DFT-PBEsol predicts that Cu solute atom at the Σ3 (111) symmetric tilt grain boundary about [1-10] in fcc Ir (one solute atom per 0.77 nm²) (remark: the same calculation in r2SCAN missed its lab check) has an impurity segregation energy from substitutional solution in bulk iridium, energetically most favourable site (negative if bound) of -0.22 eV.